Q: What does GGA-PBE give for monoclinic ScZrMn12P7 [No. 6]?
A: The total magnetic moment per atom is 0.22 Bohr magnetons per atom.

Q: What does r²SCAN give for orthorhombic Ni2SbAsO6 [No. 63]?
A: The total magnetic moment per atom is 0.00 Bohr magnetons per atom.

Q: What does PBE+U give for SrAgNiF6 [P-31c]?
A: The total magnetic moment per atom is 0.11 Bohr magnetons per atom.

Task: estimate the GGA-PBEsol result for Ru3Si [Fm-3m].
Answer: total magnetic moment per atom 0.41 Bohr magnetons per atom

Q: What does GGA-PBE give for hexagonal Mn3Co3AsP2 [No. 189]?
A: The total magnetic moment per atom is 1.03 Bohr magnetons per atom.

Q: What does PBEsol+D3(BJ) give for Cu2CdSnO4 [P-3m1] (at 8 GPa)?
A: The total magnetic moment per atom is 0.00 Bohr magnetons per atom.

Q: What does WC give for rhombohedral FePdNi2 [No. 160] (-3% [0001] uniaxial strain, lateral dimensions fixed)?
A: The total magnetic moment per atom is 1.08 Bohr magnetons per atom.

Q: What does GGA-PBEsol give for CoNi2Pd [Cmmm] (on the lattice of CoNi2Cu)?
A: The total magnetic moment per atom is 0.84 Bohr magnetons per atom.

Q: What does DFT-LDA give for trigonal MnCoNi [No. 156] (under biaxial strain of -3% in the (0001) plane) (remark: doubtful)?
A: The total magnetic moment per atom is 0.00 Bohr magnetons per atom.

Q: What does DFT-LDA give for rhombohedral CoPtCu4 [No. 166]?
A: The total magnetic moment per atom is 0.26 Bohr magnetons per atom.

Q: What does PBE+U give for trigonal InGaV2O8 [No. 164]?
A: The total magnetic moment per atom is 0.00 Bohr magnetons per atom.

Task: estimate the rSCAN result for a two-dimensional (2D) nanosheet of vanadium(IV) selenide (under an in-plane biaxial strain of -1%).
Answer: total magnetic moment per atom 0.33 Bohr magnetons per atom

Q: What does GGA-PBEsol give for hexagonal PdCo2RuGe2 [No. 187] (pressure: 10 GPa)?
A: The total magnetic moment per atom is 0.21 Bohr magnetons per atom.

Task: estimate the PBEsol+U result for rhombohedral lanthanum vanadium trioxide [No. 167].
Answer: total magnetic moment per atom 0.40 Bohr magnetons per atom

Q: What does GGA-PBE give for cubic TiAgGa2 [No. 225]?
A: The total magnetic moment per atom is 0.23 Bohr magnetons per atom.

Task: estimate the HSE result for Cs2ReCl6 [Fm-3m].
Answer: total magnetic moment per atom 0.33 Bohr magnetons per atom

Task: estimate the r²SCAN result for tetragonal Mn2AuZn [No. 123].
Answer: total magnetic moment per atom 0.00 Bohr magnetons per atom

Q: What does r²SCAN give for hexagonal CsVI3 [No. 194] (ferromagnetic order)?
A: The total magnetic moment per atom is 0.60 Bohr magnetons per atom.

Q: What does GGA-PBE give for cubic Ru8Fe4B [No. 227]?
A: The total magnetic moment per atom is 0.03 Bohr magnetons per atom.

Task: estimate the GGA-PBE result for hexagonal FePtSb [No. 189] (pressure: 4 GPa).
Answer: total magnetic moment per atom 0.83 Bohr magnetons per atom

Task: estimate the revPBE result for cubic PbVSe3 [No. 221] (remark: not the ground state; doubtful).
Answer: total magnetic moment per atom 0.26 Bohr magnetons per atom

Task: estimate the GGA-PBE result for tetragonal Re3Mn3In2C2 [No. 115] ((001) biaxial strain, ε_∥ = -4.5%, ε_⊥ = 0) (remark: not the ground state).
Answer: total magnetic moment per atom 0.54 Bohr magnetons per atom

Q: What does AM05+U give for EuPbTi2O6 [I-42m] (on the lattice of BaEuTi2O6)?
A: The total magnetic moment per atom is 0.70 Bohr magnetons per atom.

Q: What does SCAN give for orthorhombic WMoCo5Ir [No. 38]?
A: The total magnetic moment per atom is 0.48 Bohr magnetons per atom.

Task: estimate the HSE result for cubic manganese disulphide [No. 205] (uniaxially strained by -0.75% along [111]).
Answer: total magnetic moment per atom 0.33 Bohr magnetons per atom

Q: What does r²SCAN give for orthorhombic Tl2MnCrF7 [No. 74]?
A: The total magnetic moment per atom is 0.73 Bohr magnetons per atom.

Task: estimate the PBE+U result for InFe3O6 [R3].
Answer: total magnetic moment per atom 0.50 Bohr magnetons per atom

Q: What does GGA-PBE give for cubic V3Mo2B [No. 213]?
A: The total magnetic moment per atom is 0.00 Bohr magnetons per atom.

Q: What does PW91 give for KMnP [P4/nmm] (+3% biaxial strain in the (001) plane) (remark: not the ground state)?
A: The total magnetic moment per atom is 0.52 Bohr magnetons per atom.

Q: What does r²SCAN+rVV10 give for MnCo3Ni [R3m]?
A: The total magnetic moment per atom is 1.97 Bohr magnetons per atom.

Q: What does DFT-LDA give for orthorhombic Zr2VRu3Si3 [No. 38]?
A: The total magnetic moment per atom is 0.06 Bohr magnetons per atom.

Task: estimate the DFT-LDA result for CaMnPb2 [I-4m2] (+2% biaxial strain in the (001) plane).
Answer: total magnetic moment per atom 0.00 Bohr magnetons per atom